| Compound | Symmetry | Case | Functional | Remark | Result |
|---|---|---|---|---|---|
| tetradymite-type Bi2Te2Se | R-3m | O substituting for Se, 1 in 7 | r2SCAN+D3(BJ) | - | substitutional energy -0.20 eV |
| VMo2CrN4 | P3m1 | (11-20) surface, 5.5 Å film | DFT-LDA | - | WF 4.58 eV |
| In2GeTe6 | C2/c | - | DFT (PBEsol) | without LO-TO splitting | ω_max(Γ) 232 cm^-1 |
| NiMoB2 | - | (001) slab, about 13 Å thick (on the ordered crystal's own axes) | hybrid DFT (HSE06) | - | D(E) averaged from about 0.2 eV below to about 0.2 eV above EF 0.190 states/eV per atom |
| V16SiC4 | C2/m | neutral vacancy on the vanadium sublattice (v_V) (site 2 of 6), 42-atom cell | DFT (r2SCAN) | - | displacement d_max of the most displaced host atom 0.172 Å |
| InSrP | P4/nmm | - | DFT (r2SCAN) | - | average volume per atom 29.1 Å^3/atom |
| RuCu2O5 | C2/m | neutral O vacancy (4-fold site), 32-atom cell | hybrid DFT (HSE06) | - | D(E) averaged from about 0.4 eV below to about 0.4 eV above EF 0.335 states/eV per atom |
| TaW2B4 | Immm | - | rev-vdW-DF2 | - | D(E) averaged from about 0.4 eV below to about 0.4 eV above EF 0.323 states/eV per atom |
| Ag4NaCl5 | I4/mmm | - | hybrid DFT (HSE06) | - | computed Eg (direct) 3.987 eV |
| Ta4NbW11 | P-4m2 | neutral W vacancy (site 1 of 7), 32-atom cell, from the pure elements | SG4 | doubtful: it includes the strain energy of another functional's geometry | defect formation enthalpy ΔHf 4.59 eV |
| Ir | I4/mmm | substitutional Sc (ScIr), 1 in 36 | DFT (r2SCAN) | - | substitutional energy -2.43 eV |
| Al10Cu2Pt3 | I4/mmm | Cu-site Co (CoCu), 1 in 4 | DFT (PBEsol) | - | D(E) averaged from about 0.4 eV below to about 0.4 eV above EF 0.401 states/eV per atom |